{"formula": "VZnSiO5", "sg": "P-1", "xc": "r²SCAN+U shifted to the HSE06 gap", "refractive index at 589 nm in a direction 11° from the b axis": 1.94, "n(589 nm) at 45° from the a axis": 2.12, "principal refractive index at 589 nm (axis inclined 20° to c)": 2.28}
{"formula": "ZnSrP14", "sg": "Pnma", "xc": "r²SCAN shifted to the HSE06 gap", "n (E ∥ a, λ = 589 nm)": 3.42, "refractive index n_b at 589 nm": 3.60, "n_c(589 nm)": 3.59}
{"formula": "Ti3O5F", "sg": "P-1", "xc": "r²SCAN+U shifted to the HSE06 gap", "principal refractive index at 589 nm (axis inclined 58° to c)": 2.28, "principal refractive index at 589 nm (axis inclined 33° to c)": 2.41, "refractive index at 589 nm in a direction 30° from the b axis": 2.85}
{"formula": "CaTlRbCl4", "sg": "I4mm", "xc": "r²SCAN+rVV10 shifted to the HSE06 gap", "refractive index perpendicular to the c axis at 589 nm": 1.74, "n_c(589 nm)": 1.77}
{"formula": "NiCl2·4H2O", "sg": "P2_1/c", "xc": "r²SCAN+U+rVV10 shifted to the HSE06 gap", "n(589 nm) at 17° from the a axis": 1.63, "refractive index n_b at 589 nm": 1.65, "principal refractive index at 589 nm (axis inclined 37° to c)": 1.69}
{"formula": "OsSr2N4", "sg": "P2_1/m", "xc": "r²SCAN shifted to the HSE06 gap", "refractive index n_b at 589 nm": 2.46, "refractive index n for 589 nm light polarised almost normal to the a–b plane": 2.53, "n(589 nm) at 9° from the a axis": 2.57}
{"formula": "palladium sulfite (PdSO3)", "sg": "P2_1/m", "xc": "r²SCAN+rVV10 shifted to the HSE06 gap", "n(589 nm) at 41° from the a axis": 1.86, "refractive index n_b at 589 nm": 2.24, "principal refractive index at 589 nm (axis inclined 12° to c)": 2.77}
{"formula": "Rb2KReO4", "sg": "I-4", "xc": "r²SCAN shifted to the HSE06 gap", "refractive index perpendicular to the c axis at 589 nm": 1.92, "n_c(589 nm)": 1.82}
{"formula": "CuZn3InS5", "sg": "P1", "xc": "r²SCAN shifted to the HSE06 gap", "refractive index at 589 nm in a direction 47° from the b axis": 2.57, "principal refractive index at 589 nm (axis inclined 24° to c)": 2.57, "n(589 nm) at 18° from the a axis": 2.60}
{"formula": "Cm(IO3)3", "sg": "P2_1/c", "xc": "r²SCAN shifted to the HSE06 gap", "refractive index n_b at 589 nm": 1.95, "principal refractive index at 589 nm (axis inclined 38° to c)": 2.00, "n(589 nm) at 48° from the a axis": 2.05}
{"formula": "MgVF5", "sg": "P21/c", "xc": "r²SCAN+U shifted to the HSE06 gap", "n_c(589 nm)": 1.45, "refractive index n at 589 nm for polarisation normal to (100)": 1.50, "refractive index n_b at 589 nm": 1.51}
{"formula": "Ac2CeCs3Te6", "sg": "C2/m", "xc": "r²SCAN+rVV10 shifted to the HSE06 gap", "index of refraction at 589 nm for light polarized perpendicular to the ab-plane": 2.20, "n (E ∥ a, λ = 589 nm)": 2.30, "refractive index n_b at 589 nm": 2.30}
{"formula": "HfRb2Sb2O6", "sg": "C2/m", "xc": "r²SCAN+rVV10 shifted to the HSE06 gap", "n_c(589 nm)": 1.84, "refractive index n_b at 589 nm": 1.93, "refractive index n at 589 nm for polarisation normal to (100)": 1.94}
{"formula": "C9H7BrCuN3O2", "sg": "P-1", "xc": "r²SCAN+rVV10 shifted to the HSE06 gap", "n(589 nm) at 31° from the a axis": 1.71, "refractive index at 589 nm in a direction 35° from the b axis": 1.98, "principal refractive index at 589 nm (axis inclined 37° to c)": 2.40}
{"formula": "ZrScLiS4", "sg": "Imma", "xc": "r²SCAN shifted to the HSE06 gap", "n (E ∥ a, λ = 589 nm)": 2.97, "refractive index n_b at 589 nm": 2.76, "n_c(589 nm)": 2.85}
{"formula": "KCaCrF6", "sg": "P-31c", "xc": "r²SCAN+U shifted to the HSE06 gap", "refractive index perpendicular to the c axis at 589 nm": 1.43, "n_c(589 nm)": 1.40}